First-principles data

formula & symmetry & case & functional & remark & surface formation energy [J m-2] \\
\hline
Co2AlSi2 & P-3m1 & (01-11) facet, no spin & DFT (r2SCAN) & - & 1.82 \\
luzonite (Cu3AsS4) & - & (110) facet & DFT (r2SCAN) & - & 0.38 \\
Mg2Cu & Fddd & (130) facet & DFT (r2SCAN) & - & 1.11 \\
Ag4TeO5 & C2/c & (110) facet & DFT (r2SCAN) & - & 0.68 \\
Ca7Mg4VO12 & P3m1 & (20-21) facet & DFT (r2SCAN) & may be polar & 1.27 \\
Y5Fe2Te2 & Cmcm & (010) facet & DFT (r2SCAN) & - & 0.79 \\
CaCu2Si & Pnma & (110) facet & DFT (r2SCAN) & - & 0.91 \\
HfZr & P-6m2 & (20-23) facet & DFT (r2SCAN) & - & 1.94 \\